Simulation summary

Ag2SnBi (Pbcm) was studied in r2SCAN+rVV10, where its (ρλ)_max (worst transport axis) equals 16.1 ×10⁻¹⁶ Ω m².
BeTe₂Zn (Cm, monoclinic) was studied in r2SCAN+rVV10, where its 3d-projected electron count per Zn site in the occupied bands equals 10, its normalized first moment of the occupied Zn 3d projected density of states about the VBM equals -7.00 eV, its 5s-projected electron count per Te site in the occupied bands equals 1.6, its normalized first moment of the occupied Te 5s projected density of states about the VBM equals -11.31 eV, its 5p-projected electron count per Te site in the occupied bands equals 4.6 and its normalized first moment of the occupied Te 5p projected density of states about the VBM equals -2.73 eV.
Within r2SCAN+U shifted to the HSE06 gap, BaCo₂F₆ (P3̄1m, trigonal) is found to have a refractive index in the long-wavelength limit of 1.49, an ε_∞ of 2.21, a refractive index at 589 nm of 1.49, a long-wavelength birefringence of 0.007, a double refraction for 589 nm light of 0.008 and an Abbe number V_d of 76.
Within r2SCAN+rVV10, CsCuGd₂S₄ (Cmcm, orthorhombic) is found to have a DOS effective mass m_d* of the conduction band of 0.96 m₀, a 300 K effective density of conduction-band states N_C of 2.3e+19 cm⁻³, a spacing of the two lowest conduction bands in the spin channel of the CBM of 0.00 eV, an effective mass of holes of 2.3 m₀, a DOS effective mass m*_DOS (holes) of 4.0 m₀ and an effective valence band density of states (300 K) of 2e+20 cm⁻³.
C₁₀H₂₂CoN₄O₁₆P₄ (P1̄, triclinic) was studied in r2SCAN+U+rVV10, where its local magnetic moment on Co equals 2.64 μ_B.
LaYPdGa (Amm2) was studied in r2SCAN, where its modulus of elasticity in shear equals 24.6 GPa, its Young's modulus equals 66.0 GPa, its ν equals 0.34, its volumetric mass density equals 6.67 g cm⁻³, its bulk modulus (K) equals 68.1 GPa and its universal anisotropy index A^U equals 0.36.
Within r2SCAN, Hf₂LiMgRh₄ (R3̄m, rhombohedral) is found to have a 5d-projected electron count per Hf site in the occupied bands of 2.9, a DOS-weighted average of E − E_F over occupied Hf 5d states of -2.93 eV, a 4d-projected electron count per Rh site in the occupied bands of 8.5 and a DOS-weighted average of E − E_F over occupied Rh 4d states of -2.65 eV.
BBa₂GePd₆ (R3̄m, rhombohedral) was studied in r2SCAN, where its 4p-projected electron count per Ge site in the occupied bands equals 3.2, its DOS-weighted average of E − E_F over occupied Ge 4p states equals -3.02 eV, its 2p-projected electron count per B site in the occupied bands equals 2.5 and its DOS-weighted average of E − E_F over occupied B 2p states equals -3.98 eV.